DFT results

According to PBEsol, a sheet of GaSe has an electron affinity χ of 3.8 eV.
According to r2SCAN, a 2D sheet of Bi$_2$Te$_2$S (+3.6% uniaxial strain along a shortest lattice vector) has an electron affinity χ of 4.8 eV.
At the PBE level, a 2D sheet of ordered W$_{0.5}$Mo$_{0.5}$Se$_2$ (+1% biaxial strain in its plane) shows an electron affinity χ of 3.9 eV.
At the HSE06@PBE level, a 2D sheet of GaTe shows an electron affinity χ of 3.6 eV.
According to PBE, a 2D sheet of SnPtS$_3$Se (+1.5% uniaxial strain along a shortest lattice vector) (remark: doubtful) has an electron affinity χ of 5.0 eV.
According to PBE, a 2D sheet of ordered In$_{0.75}$Ga$_{0.25}$Se (+2% biaxial strain in its plane) (remark: doubtful) has an electron affinity χ of 4.5 eV.
According to HSE06, a sheet of ZrS2 (on the lattice of TiS2) has an electron affinity χ of 5.5 eV.
At the r2SCAN level, a 2D sheet of Ge$_2$CrWTe$_6$ (remark: doubtful) shows an electron affinity χ of 4.8 eV.
According to HSE06, a 2D sheet of Sb$_2$SeTe$_2$ (remark: doubtful) has an electron affinity χ of 4.7 eV.
At the RPBE level, a sheet of Ti2N2FBr (+0.5% biaxial strain in its plane) (remark: doubtful) shows an electron affinity χ of 5.7 eV.
At the LDA level, a 2D sheet of GeS shows an electron affinity χ of 4.7 eV.
According to PBE, a 2D sheet of PbSn$_3$O$_4$ (remark: doubtful) has an electron affinity χ of 2.7 eV.